## amorphous gallium zinc oxide with an atomic Ga:Zn ratio of 2:1, O atom (bonded to 3 Ga; 2.82 Å from the defect) at interstitial H (charge -1; as H on metal; nearest metals Ga at 1.6 Å, Ga at 2.0 Å, Ga at 2.5 Å, Ga at 3.1 Å and Zn at 3.4 Å)
LAK on r²SCAN geometries results
remark: such values missed their lab check; a learned potential made the glass; usually not the lowest form at this charge
quadrupole coupling C_Q of ¹⁷O: 3.50 MHz